First-principles data

Ge vacancy near the SiO2/strained Si0.75Ge0.25(110) interface (in-plane lattice parameter of Si), 4.8 Å into the Si0.75Ge0.25 from interface 1, at a site bonded to 1 Ge + 3 Si / r2SCAN (remark: one site in one model; a nearby site is lower; a lower state of another sort isn't counted; the carrier is trapped on other atoms nearby; the same calculation in HSE06 missed its lab check) / transition level above valence band of Si0.75Ge0.25 (0/-1) 0.25 eV